Computed values

With PET-OMAD-S (machine-learned potential), we obtain for trigonal Sr3Ag2Mg2P4 (P-3m1, #164) (+2% biaxial strain parallel to (10-10), zero out-of-plane strain) (remark: without LO-TO splitting) a highest zone-center phonon of 312 cm-1.
With r2SCAN, we obtain for orthorhombic YCoC2 (Amm2, #38) (remark: without LO-TO splitting) a highest zone-center phonon of 1330 cm-1.
With r2SCAN+D3(BJ), we obtain for SnHfSSe3 (P3m1) (remark: without LO-TO splitting) a highest zone-center phonon of 326 cm-1.
With PBEsol+D3(BJ), we obtain for monoclinic PS2 (C2/m, #12) (remark: without LO-TO splitting) a highest zone-center phonon of 492 cm-1.
With PBEsol, we obtain for tetragonal Ga2CS (I-42d, #122) (remark: without LO-TO splitting) a highest zone-center phonon of 695 cm-1.
With r2SCAN, we obtain for orthorhombic CsHO (Cmc21, #36) (remark: without LO-TO splitting) a highest zone-center phonon of 3621 cm-1.
With HSE06, we obtain for tetragonal Au5Ni (P4/mmm, #123) (remark: without LO-TO splitting) a highest zone-center phonon of 211 cm-1.
With PBEsol, we obtain for fluorite-type BaBr2 (remark: without LO-TO splitting) a highest zone-center phonon of 104 cm-1.
Calculations on trigonal Sn2Sb2Te5 (P-3m1, #164) with rVV10 (remark: without LO-TO splitting) yield a highest zone-center phonon of 148 cm-1.
With PET-OMat-S (machine-learned potential), we obtain for hexagonal CrSnO2 (P63/mmc, #194) (under biaxial strain of +0.75% in the (11-20) plane) (remark: without LO-TO splitting) a highest zone-center phonon of 558 cm-1.
With PBEsol, we obtain for orthorhombic HfTi2CuAu2Al3 (Amm2, #38) (remark: without LO-TO splitting) a highest zone-center phonon of 352 cm-1.
With SevenNet-l3i5 (machine-learned potential), we obtain for orthorhombic ordered Mg0.75Hg0.25S (Cmmm, #65) (strained +5.4% in shear between [100] and [010]) (remark: without LO-TO splitting) a highest zone-center phonon of 275 cm-1.